Relaxed structures from a DFT study of interstitial H near the interface of ZrO2/SiO2 on Si(001)

They can include metastable forms and reference structures, such as a clean host or a free molecule. Learned potentials proposed many of the starting structures, and made any amorphous part.

A periodic cell (H5O130Si122Zr33, charge -1), relaxed in r2SCAN:
290
Lattice="10.8885 0 0 0 10.8885 0 1.0815 -0.3679 38.1182" pbc="T T T"
O 2.903 2.693 0.2
Si 4.075 3.828 0.289
O 8.418 8.17 0.276
Si 2.077 7.007 0.362
Si 9.576 9.314 0.352
Si 4.169 9.364 0.433
Si 1.653 1.676 0.455
Si 7.329 6.982 0.493
Si 7.583 1.793 0.602
Si 9.272 3.549 0.654
Si 0.333 8.118 1.574
Si 2.902 0.019 1.655
Si 5.735 2.774 1.667
Si 3.09 5.437 1.737
Si 5.711 8.165 1.738
Si 8.546 0.027 1.779
Si 8.396 5.377 1.816
Si 0.175 2.723 1.903
Si 4.342 1.363 3.002
Si 9.862 6.779 3.03
Si 1.606 9.5 3.037
Si 1.628 4.135 3.099
Si 4.412 6.784 3.136
Si 7.091 9.55 3.07
Si 6.994 4.098 3.171
Si 9.845 1.285 3.257
Si 5.689 0.006 4.412
Si 2.993 2.717 4.405
Si 8.465 8.147 4.394
Si 2.987 8.163 4.417
Si 8.404 2.703 4.477
Si 0.279 5.466 4.473
Si 0.32 10.807 4.53
Si 5.707 5.451 4.554
Si 7.037 1.347 5.811
Si 1.665 1.353 5.819
Si 4.311 4.065 5.828
Si 9.789 4.08 5.813
Si 1.632 6.825 5.813
Si 7.114 6.82 5.831
Si 4.344 9.525 5.797
Si 9.79 9.476 5.829
Si 8.415 -0.021 7.145
Si 3.003 -0.002 7.193
Si 0.266 2.707 7.164
Si 5.688 2.711 7.169
Si 2.966 5.45 7.167
Si 8.443 5.435 7.198
Si 0.26 8.136 7.195
Si 5.717 8.172 7.17
Si 9.765 1.343 8.511
Si 1.61 4.097 8.525
Si 7.046 4.066 8.531
Si 4.343 6.792 8.527
Si 1.616 9.511 8.533
Si 7.077 9.531 8.539
Si 4.36 1.364 8.558
Si 9.792 6.792 8.573
Si 5.737 0.009 9.902
Si 11.1 -0.04 9.868
Si 8.39 2.688 9.887
Si 2.997 2.765 9.875
Si 5.691 5.426 9.899
Si 11.14 5.421 9.92
Si 2.993 8.161 9.891
Si 8.412 8.159 9.916
Si 1.599 1.365 11.116
Si 9.72 4.067 11.235
Si 4.39 9.524 11.231
Si 7.064 1.343 11.325
Si 4.356 4.088 11.313
Si 1.622 6.802 11.253
Si 7.028 6.798 11.262
Si 9.745 9.52 11.308
Si 3.003 0.07 12.444
Si 11.091 2.638 12.476
Si 8.371 5.44 12.619
Si 2.997 5.496 12.644
Si 11.144 8.151 12.619
Si 8.361 -0.056 12.735
Si 5.712 2.711 12.702
Si 5.71 8.167 12.663
Si 1.556 4.027 13.754
Si 1.698 9.591 13.783
Si 4.309 1.299 13.981
Si 9.806 1.312 13.973
Si 9.761 6.797 13.976
Si 7.038 4.106 14.08
Si 4.279 6.911 14.081
Si 7.024 9.467 14.19
Si 2.644 2.501 15.113
Si 10.964 5.166 15.123
Si 0.578 0.163 15.199
Si 8.748 2.949 15.248
Si 3.299 8.76 15.269
Si 5.121 10.383 15.288
Si 5.862 5.757 15.353
Si 8.258 7.834 15.493
O 1.592 1.365 15.644
O 9.873 4.062 15.723
O 7.08 6.748 15.805
H 0.87 5.794 16.2
O 3.05 3.319 16.454
O 8.19 2.177 16.576
O 11.209 10.223 16.591
H 5.405 -0.076 16.688
O 5.088 5.424 16.746
O 2.502 8.636 16.729
O 8.925 8.115 16.97
Si 1.292 9.348 17.578
O 6.476 3.588 17.881
Si 2.573 3.382 18.004
O 10.016 5.922 18.001
Si 7.845 2.739 18.061
O 1.054 3.992 18.11
Si 5.298 4.664 18.154
Si 9.78 7.513 18.227
O 11.23 8.234 18.259
O 9.213 3.491 18.544
O 2.639 1.902 18.618
O 3.817 4.209 18.668
Si 10.489 4.516 18.686
O 1.966 10.262 18.724
O 7.394 1.561 19.041
O 5.918 5.595 19.318
Si 2.037 0.756 19.576
O 8.977 7.764 19.634
O 11.416 1.247 19.933
O 6.582 10.133 20.028
O 10.715 4.789 20.249
Si 7.478 0.584 20.32
O 9.073 0.278 20.469
Si 6.343 5.233 20.846
O 2.908 0.579 20.915
Si 10.339 1.04 21.103
O 7.791 4.579 21.099
Si 9.16 8.037 21.235
Zr 5.91 8.859 21.383
O 5.25 4.19 21.472
O 6.322 6.705 21.537
O 10.354 8.989 21.558
O 7.035 1.232 21.72
O 3.209 5.779 21.71
O 9.981 2.439 21.905
Zr 9.688 4.497 21.868
O 4.052 8.259 21.869
O 7.826 8.635 22.05
O 9.285 6.635 22.09
O 2.83 3.159 22.194
Si 3.857 4.391 22.24
O 1.474 7.675 22.224
O 10.974 0.298 22.397
Si 2.957 7.204 22.424
O 5.261 10.358 22.652
Zr 3.134 1.049 22.845
O 11.26 4.844 23.193
Zr 11.506 9.235 23.18
Zr 7.548 6.683 23.375
O 2.508 9.967 23.356
Zr 6.533 0.889 23.635
O 4.859 2.012 23.688
O 1.556 1.83 23.794
O 3.811 4.631 23.889
O 6.425 5.064 23.882
Zr 10.377 1.557 24.039
O 8.816 4.902 23.977
O 8.36 2.034 24.068
O 3.296 7.24 24.091
O 5.833 7.683 24.061
Zr 1.813 3.849 24.218
Zr 4.361 9.246 24.234
Zr 10.371 6.032 24.837
O 8.686 7.491 24.842
O 11.407 7.842 24.755
O 10.571 10.624 24.816
O 6.177 10.176 24.979
O 3.662 0.349 25.147
Zr 7.469 3.659 25.12
Zr 4.982 5.981 25.05
O 10.93 3.126 25.314
O 1.332 5.487 25.56
O 6.546 1.705 25.651
Zr 4.495 2.238 25.867
O 2.665 3.043 25.956
O 5.545 4.055 25.995
Zr 2.078 7.334 26.126
O 3.666 8.78 26.137
O 6.649 6.3 26.393
O 3.705 6.048 26.594
O 8.527 9.806 26.597
O 9.71 6.018 26.707
Zr 6.721 -0.211 26.889
O 1.401 0.819 26.945
Zr 8.233 7.629 26.864
Zr 10.441 10.452 26.907
O 7.954 3.783 27.023
O 1.212 9.15 26.98
Zr 2.948 10.484 27.026
O 9.856 1.509 27.128
Zr 0.861 2.764 27.24
O 4.667 0.858 27.453
O 6.461 8.82 27.699
Zr 6.436 4.917 27.983
O 9.899 7.984 28.119
O 1.822 6.886 28.172
O 7.226 1.16 28.309
O 2.218 3.722 28.4
O 10.332 3.978 28.359
O 4.858 3.622 28.477
Zr 8.847 2.512 28.577
Zr 3.28 5.46 28.601
O 7.915 6.264 28.672
Zr 9.857 5.916 28.916
O 5.148 6.352 28.962
O 2.7 9.727 28.991
O 10.53 10.371 28.991
Zr 11.643 8.547 29.134
Zr 5.544 1.88 29.358
O 11.66 1.893 29.473
O 7.231 3.508 29.552
Zr 5.8 8.256 29.557
O 5.409 10.513 29.801
O 3.642 1.522 29.998
O 10.942 6.997 30.271
Zr 2.216 2.976 30.366
O 2.705 5.098 30.44
O 9.153 1.878 30.466
Zr 3.59 10.373 30.64
O 7.326 8.179 30.705
Zr 10.802 0.503 30.758
O 4.371 8.458 30.943
O 9.394 4.688 30.998
O 11.702 9.419 31.026
O 5.748 2.522 31.395
Zr 7.797 3.286 31.607
O 1.828 0.926 31.793
O 0.91 3.736 31.788
O 3.387 3.386 32.209
Si 10.472 4.56 32.197
Si 7.615 8.393 32.284
O 9.747 0.031 32.419
O 6.926 4.879 32.417
Zr 11.098 7.988 32.403
O 2.205 7.351 32.461
Zr 2.447 5.296 32.584
O 4.331 5.994 32.612
O 9.097 7.927 32.573
Si 4.715 2.623 32.663
O 3.151 9.841 32.733
O 7.302 9.941 32.655
O 7.734 1.72 32.839
O 11.088 5.902 32.821
O 4.185 1.12 33.009
Zr 4.07 7.867 33.03
Si 8.316 0.25 33.133
Si 2.688 0.449 33.118
O 6.461 7.507 33.113
O 9.779 3.63 33.375
Si 6.61 5.89 33.632
O 5.354 3.261 34.02
O 11.301 8.905 34.185
O 1.973 0.658 34.526
O 7.986 5.844 34.494
O 2.391 5.228 34.594
H 5.584 5.682 34.636
O 8.34 0.142 34.768
Si 10.111 3.438 34.992
O 3.656 7.528 34.976
O 11.575 2.743 35.303
O 3.517 2.438 35.58
O 8.837 2.612 35.553
Si 5.123 2.763 35.555
Si 2.614 6.452 35.614
O 9.6 7.534 35.624
Si 11.02 8.316 35.645
O 6.267 1.597 35.733
Si 2.007 1.823 35.657
O 10.075 4.9 35.686
Si 8.945 6.078 35.734
Si 7.883 1.309 35.781
O 1.25 7.227 36.026
O 5.441 3.782 36.806
O 10.982 9.368 36.918
O 1.927 1.151 37.14
O 3.005 5.823 37.083
O 8.09 5.998 37.131
O 8.223 0.795 37.275
H 5.891 9.587 37.348
H 10.899 3.563 37.46
O 4.162 7.867 38.083

A periodic cell (H5O130Si122Zr33, charge +1), relaxed in r2SCAN:
290
Lattice="10.8885 0 0 0 10.8885 0 1.0815 -0.3679 38.1182" pbc="T T T"
O 2.874 2.728 0.141
O 8.323 8.115 0.207
Si 4.051 3.854 0.311
Si 9.47 9.268 0.299
Si 2.016 7.048 0.409
Si 4.112 9.383 0.45
Si 1.617 1.731 0.452
Si 7.198 6.988 0.538
Si 7.543 1.81 0.665
Si 9.2 3.585 0.666
Si 2.841 0.05 1.647
Si 0.255 8.15 1.573
Si 5.681 2.786 1.696
Si 3.046 5.463 1.747
Si 8.508 0.012 1.771
Si 8.315 5.399 1.83
Si 5.641 8.207 1.788
Si 0.13 2.765 1.89
Si 4.28 1.378 3.014
Si 9.795 6.802 3.032
Si 1.541 9.534 3.033
Si 1.581 4.163 3.106
Si 7.044 9.576 3.095
Si 9.81 1.298 3.237
Si 6.939 4.112 3.195
Si 4.354 6.805 3.164
Si 5.641 0.034 4.425
Si 2.942 2.742 4.415
Si 2.923 8.191 4.42
Si 8.416 8.169 4.41
Si 8.364 2.711 4.474
Si 0.227 5.495 4.472
Si 0.276 10.838 4.536
Si 5.657 5.472 4.573
Si 1.621 1.377 5.829
Si 6.994 1.371 5.819
Si 4.263 4.086 5.839
Si 9.747 4.097 5.809
Si 7.07 6.84 5.844
Si 1.578 6.851 5.818
Si 4.295 9.546 5.8
Si 9.747 9.504 5.834
Si 2.964 0.022 7.199
Si 8.373 0.003 7.15
Si 0.225 2.733 7.168
Si 5.649 2.736 7.176
Si 2.92 5.477 7.17
Si 8.405 5.454 7.2
Si 0.216 8.164 7.201
Si 5.672 8.196 7.175
Si 9.727 1.367 8.514
Si 1.572 4.121 8.528
Si 7.01 4.089 8.536
Si 4.304 6.814 8.529
Si 1.58 9.534 8.537
Si 7.038 9.554 8.54
Si 4.327 1.385 8.561
Si 9.755 6.813 8.575
Si 5.705 0.031 9.906
Si 11.066 -0.015 9.867
Si 8.357 2.713 9.89
Si 2.965 2.79 9.873
Si 11.108 5.449 9.922
Si 5.658 5.452 9.899
Si 2.959 8.185 9.894
Si 8.377 8.184 9.914
Si 1.571 1.388 11.111
Si 9.692 4.092 11.233
Si 4.362 9.543 11.233
Si 7.036 1.365 11.326
Si 4.326 4.11 11.31
Si 1.593 6.827 11.256
Si 6.998 6.824 11.26
Si 9.713 9.544 11.306
Si 2.977 0.093 12.439
Si 11.067 2.663 12.47
Si 2.972 5.519 12.642
Si 8.349 5.47 12.614
Si 11.117 8.18 12.618
Si 8.336 -0.031 12.737
Si 5.686 2.734 12.698
Si 5.687 8.19 12.667
Si 1.534 4.047 13.749
Si 1.676 9.616 13.782
Si 4.287 1.317 13.972
Si 9.791 1.335 13.968
Si 9.739 6.825 13.975
Si 7.021 4.13 14.067
Si 4.26 6.924 14.081
Si 7.004 9.491 14.194
Si 2.629 2.521 15.102
Si 10.947 5.192 15.113
Si 0.565 0.193 15.199
Si 8.737 2.983 15.228
Si 5.856 5.774 15.346
Si 3.283 8.773 15.255
Si 5.096 10.404 15.285
Si 8.24 7.857 15.496
O 1.575 1.396 15.66
O 9.856 4.094 15.73
O 7.063 6.772 15.814
H 0.852 5.821 16.193
O 3.064 3.345 16.438
O 8.176 2.213 16.561
O 11.197 10.247 16.596
H 5.37 -0.053 16.687
O 2.484 8.636 16.719
O 5.108 5.418 16.754
O 8.904 8.124 16.988
Si 1.282 9.356 17.558
Si 2.589 3.399 17.98
O 6.479 3.581 17.959
O 10.019 5.934 18.015
Si 7.863 2.747 18.052
O 1.066 3.997 18.104
Si 5.303 4.671 18.16
Si 9.778 7.525 18.223
O 11.22 8.257 18.271
O 2.665 1.914 18.593
O 9.227 3.495 18.557
O 3.82 4.223 18.677
Si 10.503 4.521 18.661
O 1.972 10.261 18.713
O 7.466 1.533 19.019
O 5.914 5.612 19.335
Si 2.06 0.764 19.528
O 8.997 7.756 19.661
O 11.449 1.267 19.924
O 6.641 10.12 20.021
O 10.739 4.784 20.239
Si 7.532 0.577 20.297
O 9.118 0.256 20.506
Si 6.362 5.219 20.839
O 2.939 0.581 20.876
Si 10.392 1.034 21.096
O 7.817 4.586 21.117
Si 9.189 8.021 21.251
Zr 5.958 8.83 21.332
O 5.291 4.16 21.483
O 6.333 6.677 21.57
O 10.367 8.982 21.612
O 7.07 1.241 21.693
O 3.256 5.764 21.736
Zr 9.72 4.485 21.834
O 10.025 2.421 21.924
O 4.113 8.248 21.981
O 9.33 6.624 22.127
O 7.838 8.604 22.062
O 2.849 3.153 22.191
Si 3.898 4.366 22.241
O 1.519 7.663 22.247
O 11.064 0.3 22.386
Si 2.997 7.178 22.459
O 5.334 10.322 22.625
Zr 3.152 1.032 22.783
O 11.293 4.828 23.192
Zr 0.672 9.235 23.181
Zr 7.568 6.644 23.374
O 2.566 9.97 23.359
Zr 6.579 0.873 23.584
O 4.882 1.969 23.66
O 1.616 1.819 23.815
O 3.862 4.58 23.904
O 6.456 5.019 23.925
Zr 10.43 1.552 24.013
O 8.852 4.888 23.998
O 8.411 2.014 24.074
O 3.321 7.191 24.13
O 5.869 7.626 24.125
Zr 1.849 3.839 24.203
Zr 4.422 9.206 24.202
Zr 10.421 6.045 24.786
O 8.71 7.481 24.846
O 11.452 7.859 24.776
O 10.636 10.624 24.829
O 6.238 10.157 24.949
Zr 7.525 3.636 25.123
Zr 5.011 5.945 25.075
O 3.719 0.319 25.186
O 10.98 3.099 25.321
O 1.368 5.48 25.544
O 6.581 1.692 25.624
Zr 4.53 2.223 25.799
O 2.705 3.045 25.98
O 5.592 4.031 26.063
Zr 2.125 7.316 26.123
O 3.715 8.753 26.129
O 6.688 6.301 26.433
O 3.746 6.022 26.64
O 8.587 9.795 26.604
O 9.775 6.023 26.68
Zr 6.79 -0.201 26.833
Zr 8.286 7.62 26.85
Zr 10.515 10.409 26.891
O 1.474 0.801 27.019
O 7.998 3.754 27.043
O 1.296 9.144 27.005
Zr 3.042 10.471 27.017
O 9.928 1.472 27.134
Zr 0.937 2.752 27.208
O 4.718 0.908 27.467
O 6.466 8.861 27.683
Zr 6.488 4.943 27.994
O 9.988 8.004 28.087
O 1.832 6.842 28.183
O 7.267 1.158 28.312
O 10.394 3.947 28.322
Zr 8.908 2.49 28.515
O 2.252 3.741 28.45
O 4.909 3.682 28.617
Zr 3.34 5.467 28.634
O 8.037 6.207 28.662
Zr 9.982 5.917 28.828
O 5.19 6.411 28.994
O 2.824 9.649 29.012
O 10.61 10.368 29.029
Zr 0.843 8.547 29.127
Zr 5.581 1.859 29.341
O 7.313 3.529 29.548
Zr 5.755 8.351 29.529
O 11.702 1.914 29.566
O 5.396 10.524 29.831
O 3.693 1.514 30.031
O 11.017 7.008 30.268
Zr 2.316 2.976 30.375
O 9.159 1.86 30.483
O 2.812 5.12 30.525
O 7.374 8.237 30.544
Zr 3.574 10.362 30.695
Zr 10.871 0.502 30.761
O 9.568 4.652 30.952
O 4.444 8.509 31.105
O 0.961 9.411 31.053
O 5.905 2.442 31.442
Zr 7.922 3.349 31.458
O 1.931 0.908 31.792
O 1.065 3.681 31.92
Si 7.693 8.434 32.109
O 3.578 3.424 32.206
Si 10.593 4.515 32.191
O 7.06 4.97 32.255
Zr 11.173 7.916 32.336
O 2.42 7.231 32.444
O 9.167 7.928 32.392
O 9.89 0.101 32.532
O 7.437 10.001 32.488
Si 4.855 2.589 32.691
Zr 2.548 5.198 32.666
O 11.225 5.855 32.81
O 3.152 9.859 32.904
O 7.856 1.742 32.959
O 6.521 7.62 32.965
O 4.24 1.125 33.062
Si 8.44 0.166 33.185
Si 2.717 0.506 33.178
O 4.741 5.962 33.182
Zr 4.06 8.001 33.193
O 9.769 3.631 33.319
Si 6.382 5.973 33.305
H 8.091 2.235 33.78
O 5.483 3.26 34.046
O 11.184 8.731 34.148
O 1.901 0.81 34.502
O 2.416 5.205 34.626
O 7.2 5.827 34.702
O 8.232 0.028 34.793
Si 9.992 3.454 34.975
O 3.387 7.618 35.032
O 8.727 2.476 35.338
O 11.493 2.88 35.32
O 9.249 7.459 35.436
O 3.488 2.543 35.514
Si 5.115 2.781 35.587
O 9.602 4.89 35.573
Si 10.742 8.139 35.582
Si 1.96 1.953 35.662
Si 8.466 6.068 35.71
Si 2.42 6.45 35.666
Si 7.796 1.198 35.84
O 6.196 1.534 35.757
O 11.799 6.969 35.934
O 5.461 3.794 36.812
O 10.8 9.226 36.811
O 1.885 1.251 37.114
O 2.86 5.883 37.118
O 7.82 6.03 37.192
O 8.228 0.798 37.306
H 10.727 3.592 37.427
H 5.846 9.585 37.355
O 4.118 7.877 38.074

A periodic cell (H5O130Si122Zr33, charge +1), relaxed in r2SCAN:
290
Lattice="10.8885 0 0 0 10.8885 0 1.0815 -0.3679 38.1182" pbc="T T T"
O 2.888 2.727 0.127
O 8.331 8.111 0.205
Si 4.065 3.852 0.303
Si 9.471 9.27 0.3
Si 1.624 1.737 0.441
Si 2.018 7.052 0.408
Si 4.118 9.384 0.443
Si 7.21 6.978 0.533
Si 7.54 1.801 0.677
Si 9.202 3.579 0.653
Si 2.847 0.053 1.639
Si 0.259 8.153 1.573
Si 5.687 2.791 1.704
Si 3.054 5.463 1.737
Si 8.515 0.01 1.779
Si 8.325 5.394 1.828
Si 5.649 8.204 1.777
Si 0.134 2.767 1.881
Si 4.283 1.38 3.013
Si 9.801 6.801 3.03
Si 1.547 9.538 3.029
Si 1.587 4.163 3.099
Si 7.048 9.572 3.093
Si 9.82 1.301 3.236
Si 6.947 4.117 3.199
Si 4.361 6.806 3.157
Si 5.645 0.034 4.421
Si 2.945 2.744 4.412
Si 2.93 8.193 4.414
Si 8.421 8.168 4.409
Si 8.372 2.712 4.473
Si 0.235 5.496 4.468
Si 0.284 10.841 4.535
Si 5.662 5.477 4.572
Si 1.627 1.38 5.829
Si 7 1.372 5.815
Si 4.268 4.088 5.836
Si 9.754 4.1 5.808
Si 7.074 6.843 5.845
Si 1.585 6.853 5.814
Si 4.3 9.547 5.797
Si 9.752 9.505 5.831
Si 8.379 0.005 7.148
Si 2.97 0.024 7.197
Si 0.23 2.736 7.168
Si 5.654 2.738 7.172
Si 2.926 5.48 7.168
Si 8.411 5.456 7.199
Si 0.222 8.166 7.197
Si 5.677 8.199 7.174
Si 9.731 1.37 8.512
Si 1.577 4.125 8.527
Si 7.014 4.091 8.534
Si 4.308 6.817 8.528
Si 1.584 9.537 8.535
Si 7.043 9.557 8.54
Si 4.332 1.388 8.559
Si 9.76 6.816 8.573
Si 5.71 0.035 9.905
Si 11.07 -0.012 9.866
Si 8.361 2.716 9.889
Si 2.97 2.793 9.871
Si 5.663 5.454 9.898
Si 11.112 5.452 9.921
Si 2.964 8.188 9.893
Si 8.382 8.187 9.913
Si 1.575 1.391 11.11
Si 9.695 4.095 11.232
Si 4.366 9.547 11.233
Si 7.04 1.369 11.326
Si 4.33 4.113 11.309
Si 1.597 6.83 11.256
Si 7.002 6.827 11.259
Si 9.718 9.547 11.305
Si 2.981 0.097 12.439
Si 11.071 2.666 12.47
Si 2.976 5.522 12.641
Si 8.352 5.474 12.613
Si 11.121 8.184 12.617
Si 8.34 -0.028 12.736
Si 5.69 2.738 12.698
Si 5.691 8.193 12.666
Si 1.537 4.051 13.749
Si 1.679 9.62 13.782
Si 4.29 1.321 13.973
Si 9.794 1.339 13.969
Si 9.742 6.829 13.975
Si 7.024 4.134 14.067
Si 4.263 6.928 14.081
Si 7.007 9.495 14.194
Si 2.631 2.526 15.102
Si 10.95 5.196 15.114
Si 0.568 0.197 15.199
Si 8.74 2.987 15.229
Si 5.858 5.779 15.346
Si 3.285 8.778 15.256
Si 5.099 10.408 15.285
Si 8.242 7.862 15.497
O 1.579 1.399 15.66
O 9.858 4.098 15.731
O 7.067 6.776 15.815
H 0.854 5.824 16.195
O 3.062 3.351 16.439
O 8.178 2.22 16.563
O 11.199 10.252 16.595
H 5.374 -0.05 16.687
O 2.487 8.642 16.72
O 5.109 5.423 16.754
O 8.905 8.13 16.989
Si 1.283 9.362 17.558
Si 2.589 3.407 17.981
O 6.479 3.588 17.961
O 10.019 5.941 18.017
Si 7.863 2.753 18.053
O 1.066 4.004 18.108
Si 5.303 4.678 18.16
Si 9.779 7.532 18.224
O 11.221 8.263 18.272
O 2.664 1.922 18.596
O 9.226 3.502 18.559
O 3.82 4.23 18.677
Si 10.502 4.528 18.664
O 1.972 10.268 18.713
O 7.465 1.54 19.021
O 5.913 5.62 19.337
Si 2.057 0.771 19.528
O 8.997 7.765 19.663
O 11.445 1.274 19.922
O 6.636 10.129 20.026
O 10.736 4.792 20.242
Si 7.528 0.586 20.301
O 9.114 0.264 20.512
Si 6.358 5.227 20.842
O 2.934 0.59 20.878
Si 10.39 1.042 21.096
O 7.813 4.595 21.121
Si 9.184 8.03 21.254
Zr 5.952 8.838 21.336
O 5.286 4.169 21.485
O 6.327 6.685 21.573
O 10.361 8.992 21.619
O 7.064 1.251 21.696
O 3.251 5.775 21.741
Zr 9.717 4.496 21.837
O 10.023 2.43 21.924
O 4.107 8.258 21.988
O 9.325 6.632 22.128
O 7.833 8.611 22.063
O 2.843 3.164 22.193
Si 3.893 4.376 22.242
O 1.514 7.674 22.253
O 11.067 0.311 22.386
Si 2.992 7.188 22.465
O 5.331 10.329 22.631
Zr 3.143 1.041 22.785
O 11.289 4.842 23.196
Zr 0.666 9.245 23.186
Zr 7.563 6.653 23.377
O 2.561 9.981 23.365
Zr 6.573 0.883 23.587
O 4.873 1.975 23.663
O 1.61 1.832 23.82
O 3.858 4.589 23.906
O 6.453 5.028 23.929
Zr 10.424 1.564 24.01
O 8.847 4.897 24.003
O 8.405 2.025 24.076
O 3.316 7.201 24.137
O 5.865 7.635 24.131
Zr 1.845 3.852 24.204
Zr 4.418 9.216 24.209
Zr 10.416 6.055 24.794
O 8.705 7.49 24.849
O 11.447 7.868 24.783
O 10.627 10.637 24.828
O 6.231 10.167 24.956
Zr 7.522 3.645 25.13
Zr 5.007 5.952 25.079
O 3.711 0.329 25.196
O 10.97 3.114 25.319
O 6.575 1.701 25.627
O 1.362 5.49 25.553
Zr 4.523 2.232 25.801
O 2.698 3.056 25.981
O 5.587 4.039 26.064
Zr 2.12 7.328 26.13
O 3.709 8.766 26.138
O 6.684 6.309 26.437
O 3.742 6.031 26.644
O 8.584 9.804 26.609
O 9.764 6.032 26.688
Zr 6.787 -0.191 26.838
Zr 8.28 7.628 26.853
Zr 10.51 10.43 26.892
O 1.466 0.816 27.016
O 1.285 9.156 27.012
Zr 3.032 10.483 27.025
O 9.918 1.491 27.136
O 7.991 3.761 27.053
Zr 0.924 2.767 27.204
O 4.713 0.919 27.473
O 6.466 8.869 27.69
Zr 6.484 4.95 27.998
O 9.976 8.004 28.104
O 1.84 6.865 28.193
O 7.264 1.17 28.314
O 10.385 3.959 28.329
O 2.239 3.757 28.447
Zr 8.903 2.502 28.532
O 4.902 3.692 28.612
Zr 3.335 5.482 28.641
O 8.019 6.223 28.671
Zr 9.963 5.922 28.841
O 5.187 6.418 29
O 2.795 9.681 29.031
O 10.593 10.381 29.026
Zr 11.711 8.555 29.135
Zr 5.577 1.879 29.333
Zr 5.77 8.35 29.537
O 11.681 1.921 29.558
O 7.308 3.535 29.564
O 5.403 10.531 29.834
O 3.689 1.53 30.033
O 11.018 6.995 30.271
Zr 2.296 2.981 30.362
O 9.144 1.867 30.503
O 2.817 5.116 30.531
O 7.383 8.249 30.562
Zr 3.592 10.375 30.696
Zr 10.858 0.507 30.765
O 9.539 4.658 30.954
O 4.441 8.507 31.097
O 0.894 9.408 31.066
O 5.871 2.472 31.434
Zr 7.916 3.341 31.487
O 1.913 0.896 31.782
O 1.036 3.679 31.896
Si 7.694 8.405 32.134
O 3.515 3.413 32.228
Si 10.564 4.502 32.191
O 7.049 4.962 32.265
Zr 11.159 7.901 32.343
O 2.401 7.226 32.439
O 9.156 7.867 32.41
O 9.876 0.167 32.544
O 7.461 9.956 32.554
Si 4.8 2.588 32.66
Zr 2.503 5.196 32.669
O 11.207 5.834 32.821
O 3.136 9.844 32.893
O 4.226 1.105 33.019
O 7.762 1.682 32.957
O 6.498 7.603 32.966
Si 8.444 0.158 33.225
Si 2.698 0.488 33.166
O 4.725 5.943 33.189
Zr 4.053 7.985 33.183
O 9.744 3.591 33.298
Si 6.366 5.96 33.315
H 7.052 1.91 33.581
O 5.504 3.211 34.006
O 11.161 8.744 34.144
O 1.906 0.804 34.499
O 2.413 5.213 34.628
O 7.187 5.822 34.711
O 8.274 0.018 34.829
Si 9.996 3.437 34.959
O 3.384 7.625 35.025
O 11.529 2.906 35.281
O 9.239 7.465 35.438
O 3.515 2.528 35.487
O 8.825 2.457 35.475
O 9.617 4.899 35.515
Si 1.971 1.964 35.644
Si 5.139 2.764 35.572
Si 10.729 8.149 35.581
O 6.255 1.541 35.691
Si 8.474 6.059 35.698
Si 2.416 6.46 35.664
Si 7.86 1.205 35.863
O 11.795 6.984 35.926
O 5.483 3.774 36.795
O 10.793 9.235 36.811
O 1.895 1.271 37.099
O 2.855 5.892 37.115
O 7.846 6.004 37.188
O 8.172 0.756 37.348
H 5.847 9.585 37.346
H 10.736 3.6 37.419
O 4.121 7.879 38.071
